Calculated properties

model SiOCH: methylated a-SiO₂, 2.8 Si-CH₃ nm⁻², 1.4 OH nm⁻², reaction AsH3 → AsH2* + H* (with the H going to the surface's O, opening one of the surface's Si-O bonds), 1.45 nm² periodic slab, gas held at 10 Pa
functional: transition-state theory on HSE06-D3(BJ)//r2SCAN+rVV10
remark: r2SCAN+rVV10 missed its lab check on sticking probabilities; a lower path may exist; one patch of a glass that a learned potential made; the slab may have a lower form; with estimated vibrations
log10 of the surface reaction rate constant relative to the adsorbed state, k in s⁻¹, T = 250 °C: -14.0

H-transfer step from adsorbed CH₃CCCCH to the Mo(110) surface, CH₃CCCCH* → CH₂CCCCH* + H*
functional: optB88-vdW//rev-vdW-DF2
remark: not checked against measurements
ΔrE for separately adsorbed species: 0.07 eV

a-InGaZnO₄ at a low density of 5.24 g/cm³, Ga atom (bonded to 4 O; 3.98 Å from the defect) at an O vacancy (charge +2; the missing O was bonded to 1 In and 2 Zn; nearest metals Zn at 2.2 Å, In at 2.4 Å, Zn at 3.0 Å, Ga at 3.1 Å and Ga at 3.2 Å)
functional: DFT (r2SCAN)
remark: not checked against measurements; a learned potential made the glass; without the cell's charged background, about 0.2 eV higher per unit of positive charge; with the core hole its sign may differ
initial-state Ga 1s core-level binding energy shift relative to the Ga average in the defect-free film: 0.44 eV
initial-state ΔBE(Ga 1s) vs. the same atom without the defect: 0.28 eV

a-Al₂O₃ (7.2 OH/nm²), reaction O-H* + AlMe2(OiPr) → O-AlMe2* + iPrOH (AlMe2(OiPr) = isopropoxodimethylaluminium) at a full inhibitor layer of (dimethylamino)trimethylsilane (bound by SiMe3(NMe2) + H* → SiC3H9* + C2H7N; 2.7 per nm²), less one molecule per cell,, simulation cell cross-section 1.11 nm²
functional: r2SCAN+rVV10
remark: not checked against measurements; one patch of a glass that a learned potential made; the slab has a lower form
TS energy relative to separated reactants: -2.37 eV
ETS − EIS, with the adsorbed state as initial state (IS): 0.03 eV
transition-state destabilization by the inhibitor (positive if raised), inhibited minus uninhibited surface at their respective best sites: 0.04 eV
reaction energy from the separated reactants to the adsorbed products: -2.40 eV
reaction energy from the separated reactants to the separated products: -1.62 eV

HfSi2 [Cmcm], off-center Cl on Hf's site
functional: RPBE
remark: not checked against measurements
E_f − E_f,min for Cl sites, Hf-rich limit bounded by zero native defect formation energy: 2.91 eV
E_f − E_f,min for Cl sites, Si-rich limit bounded by zero native defect formation energy: 0.34 eV
formation energy relative to the most stable Cl site, at the midpoint of the chemical potential range: 1.63 eV

intermediate of the gas-phase ligand exchange ScCp3 + AlH3 → ScHCp2 + AlH2Cp, singlet, both breaking and forming bonds present
functional: ωB97X-D3(BJ)
S − ΣS(free reactants) at 298 K, 1 bar: -144.3 J/(mol K)
length of the extra scandium-aluminum bond connecting the two reaction partners: 3.32 Å
MBO of the extra Sc–Al bond between the two reactants: 0.24
Hirshfeld fragment charge (first reactant): 0.20 e

β-Si3N4 [P63/m], Al on Si's site, charge 0, spin 1/2, about Cs symmetry, nucleus: Al with 4 N at 1.81 to 1.91 Å, part of the defect, 1.91 Å from the atom with the most spin
functional: DD-PBE0 on HSE06 geometries
remark: the isotropic part lacks core polarization
a_iso(²⁷Al): -19.2 MHz
²⁷Al anisotropic hyperfine constant b (A∥ = a + 2b): 0.44 MHz

oxygen-deficient Bi-doped rutile TiO₂ (2 Ti-site Bi and 1 O vacancy in 8 f.u.), lowest-energy arrangement identified, zero stress, space group Cm (No. 8)
functional: DFT (PBEsol)
remark: not checked against measurements
wavenumber of the lowest-lying optic mode at the Brillouin-zone centre (23-atom cell, no LO–TO splitting): 48 cm^-1
highest Γ-point optical phonon frequency (23-atom cell, without LO-TO splitting): 819 cm^-1

isolated Co⁰–Sr⁰ atom pair, lowest-energy state found, with respect to the isolated atoms
functional: scalar-relativistic CCSD(T)
remark: not checked against measurements
interaction energy at a separation of 0.35 Å: 4569.0 eV
interaction energy at a separation of 0.4 Å: 3162.6 eV
interaction energy at a separation of 0.45 Å: 2274.2 eV
interaction energy at a separation of 0.5 Å: 1662.1 eV
interaction energy at a separation of 0.6 Å: 932.8 eV
interaction energy at a separation of 0.7 Å: 536.7 eV

CCC* on Si-terminated CoSi₂(111)
functional: RPBE//rev-vdW-DF2
remark: the same calculation in rev-vdW-DF2 missed its lab check; the surface itself rearranges
formation energy referenced to gas-phase CH₄ and H₂: 7.24 eV

C-doped SiGe (F-43m, 6.25% of Si sites substituted, 1.5×10²¹ cm⁻³), ordered alloy phase, periodic dopants in the neutral charge state, lattice vectors of the r2SCAN-relaxed undoped host
functional: DFT (r2SCAN)
remark: not checked against measurements
average linear lattice strain if the cell were allowed to relax: -1.025 %
fractional lattice constant change divided by dopant number density: -6.99 Å3
calculated change in Eg due only to the lattice strain from the dopants: -0.047 eV

CH₃ adlayer on the Hf/N-terminated HfN(100) surface, cell cross-section 1.03 nm^2
functional: r2SCAN+rVV10//rev-vdW-DF2
remark: not checked against measurements
mean energy of adsorption per adsorbed species at 1.0 nm⁻² (more negative = stronger binding, zero = unbound): -2.57 eV
mean energy of adsorption per adsorbed species at 2.9 nm⁻² (more negative = stronger binding, zero = unbound): -2.57 eV
mean energy of adsorption per adsorbed species at 4.9 nm⁻² (more negative = stronger binding, zero = unbound): -2.56 eV
mean energy of adsorption per adsorbed species at 5.8 nm⁻² (more negative = stronger binding, zero = unbound): -2.50 eV
mean energy of adsorption per adsorbed species at 7.8 nm⁻² (more negative = stronger binding, zero = unbound): -2.40 eV
mean energy of adsorption per adsorbed species at 8.8 nm⁻² (more negative = stronger binding, zero = unbound): -2.33 eV

Si (silicon), Al at an interstitial site, charge +2, spin 1/2, about Td symmetry, nucleus: Si with 4 Si at 2.35 to 2.36 Å, 4.73 Å from the atom with the most spin, mean of 4 alike
functional: DD-PBE0 on HSE06 geometries
∫(ρ↑ − ρ↓) dV over the atom's Voronoi cell: 0.001 electrons

aqueous-phase scission of the yttrium–oxygen bond in Y(OH)F(H₂O)-OY(OH)₂(H₂O) (a molecular model for Y₂O₃) by HF, 3 additional explicit water molecules, 1 M etchant, pathway in which the metal first binds the incoming group
functional: PBE0-D3(BJ)/SMD//B3LYP-D4
remark: this method missed its lab check; in ωB97M-V/SMD it lies below a neighboring minimum, so is no barrier from that side; includes the metal's uptake of water; the metal may hold too few waters; forms with a further bridge, which can be much lower, were left out
free energy at 25 °C of the second activated complex (2 hydrogen transfers) relative to the sum of the individual reactant free energies: -77.4 kJ mol⁻¹

O-atom loss on electron ionization of gaseous SnOF (products: SnF⁺ + O + 2 e⁻)
functional: CCSD(T)//ωB97X-D3(BJ)
remark: not checked against measurements
thermodynamic threshold energy at 0 K: 10.64 eV

freestanding HfO₂ membrane with (001) faces and 6 cation layers, derived from the monoclinic P21/c polymorph, 2×1 cell, bare, doped with 2 N for O and 1 O vacancy per 53 Å² cell, dopants in the second cation layer
functional: one-shot HSE06 on r2SCAN+rVV10 orbitals and geometries
remark: not checked against measurements; the k-mesh can miss a band edge
ionization energy of the surface near the dopants: 7.59 eV
VBM depth below the far-side vacuum level: 7.78 eV
χ (dopant-side surface): 3.18 eV
EEA at the face opposite the dopant side: 3.37 eV
calculated Eg (counting any surface states): 4.41 eV